Calculated properties

B6Mg3Ni20 (100) surface [Fm-3m, cubic], without spin polarization by r²SCAN → work function 4.6 eV